Calculated properties

At the HSE06 level, interstitial O near the interface of amorphous HfO2 on amorphous InGaZnO4 (0.0 Å into the amorphous HfO2 from interface 1, bonded to 2 O at charge +2, bonded to 1 Ga + 1 Hf + 1 Zn at charge -2, Fermi level at the VBM of amorphous InGaZnO4, against O2 molecules) (remark: one site in one model; includes a wider rearrangement of the stack; the defect moves or rebonds away from this site; not checked against measurements) shows a formation energy (q = 0) of 0.49 eV and a formation energy (q = -1) of 3.61 eV.
At the RPBE//rev-vdW-DF2 level, adsorbed Ru(CO) on Al/Ru-terminated RuAl(110) (remark: the same calculation in rev-vdW-DF2 missed its lab check; some starts fell apart, so it may be short-lived) shows an E_form using solid Ru and CH4, H2O and H2 gases as references of 2.82 eV.
At the RPBE//rev-vdW-DF2 level, SiCl3 adsorbed on the Si-terminated Mo3Si(110) surface precovered with 5.9 Si atoms/nm² (A = 1.35 nm²) (remark: the same calculation in rev-vdW-DF2 missed its lab check on clean surfaces) shows an E_f [HCl(g)/SiH4(g)/H2(g) reference] of -1.62 eV and a ΔΔE_ads vs. clean surface (positive = weaker binding) of 0.94 eV.
According to optB88-vdW//rev-vdW-DF2, COOH on the (211) surface of iridium precovered with 9.1 CO species per nm² (A = 1.09 nm²) (remark: the same calculation in rev-vdW-DF2 missed its lab check on clean surfaces) has an E_f [H2O(g)/CH4(g)/H2(g) reference] of 1.32 eV and a ΔΔE_ads vs. clean surface (positive = weaker binding) of 0.77 eV.